Fe2ScSi2 [Pbcm] by r2SCAN meta-GGA → gap slope with pressure 4.0 meV/GPa, computed gap slope with log volume -0.58 eV, computed least direct gap slope with log volume -0.03 eV, log moment slope with log volume 2.80, hydrostatic bulk modulus 146 GPa
Dy3TaO7 [C2221] by r2SCAN meta-GGA (remark: 4f levels left out) → gap slope with pressure -0.5 meV/GPa, computed gap slope with log volume 0.08 eV, hydrostatic bulk modulus 149 GPa